DFT results

When La2Cu2O5 (100) (Pbam) (film thickness 10.8 Å) is calculated with DFT-r2SCAN, the electron work function is 3.37 eV.

We ran MVS on Rh8In (110) (I4/mmm) (film thickness 11.5 Å) and found that its electron work function is 4.86 eV.

When La3Pt2In3 (10-10) (P-62m) (film thickness 20.2 Å) is calculated with DFT-HSE06, the electron work function is 2.83 eV.

We ran HISS on CaAg2Ga (10-10) (R-3m) (film thickness 6.5 Å) and found that its electron work function is 3.36 eV.

When a slab model of the (110) surface of MnNi2Al3 (~8 Å thick, outermost Al replaced by Zn) is calculated with DFT-HSE06 (remark: doubtful), the electron work function is 4.58 eV.

We ran DFT-r2SCAN on CaPdAlSi2 (100) (I-4m2) (film thickness 6.1 Å) and found that its electron work function is 4.23 eV.

When Sc2SbTe (11-20) (R3m) (film thickness 8.1 Å) is calculated with DFT (LDA), the electron work function is 4.07 eV.

When FeRh2Al8 (001) (Immm) (film thickness 16.0 Å) is calculated with DFT-r2SCAN (remark: not the ground state), the electron work function is 4.60 eV.

When ScTiNi (001) (Pnma) (film thickness 7.3 Å) is calculated with r2SCAN+rVV10, the electron work function is 2.99 eV.

When TiPt4 (001) (Imma) (film thickness 14.0 Å) is calculated with DFT-PBEsol, the electron work function is 4.99 eV.

When a slab model of the (0001) surface of La2Pd6P (film thickness ~11 Å, plane indexed on the ordered lattice) is calculated with WC, the electron work function is 4.28 eV.

We ran vdW-DF2 on MoNiP (010) (Pnma) (film thickness 10.9 Å) and found that its electron work function is 4.95 eV.

When VPd5Cu4 (110) (P4/mmm) (film thickness 8.5 Å) is calculated with DFT-PBEsol, the electron work function is 5.00 eV.

When the (001) surface of Ti5Nb2 (C2/c) (10.7 Å film) is calculated with DFT-PBEsol (remark: doubtful: the cells may differ in a second way, such as a distortion that only some of them made, so their differences needn't come from the stated change), the electron work function is 3.70 eV.

When Mn2Co2SiGe (11-20) (P-6m2) (film thickness 6.0 Å) is calculated with DFT-r2SCAN (remark: doubtful), the electron work function is 4.73 eV.

When the (11-20) surface of Sr2Ca4La (P3m1) (9.7 Å film) is calculated with DFT-r2SCAN, the electron work function is 2.70 eV.